Computed values

Pt0.619Ti0.381Se2 [P-3m1], statistically disordered mixed crystal by r2SCAN+rVV10 => heat of mixing 39.1 meV per atom, Ω (regular solution model) 0.497 eV per shared site, net spin moment ms 0.00 Bohr magnetons per atom, mass density 7.37 g cm⁻³, excess volume over the linear Vegard interpolation between end members 3.4 %
Fe0.267Co0.733Ti2S4 [C2/m], statistically disordered mixed crystal by r2SCAN meta-GGA => heat of mixing 2.7 meV per atom, Ω (regular solution model) 0.096 eV per shared site, net spin moment ms 0.22 Bohr magnetons per atom, mass density 4.05 g cm⁻³, excess volume over the linear Vegard interpolation between end members 0.4 %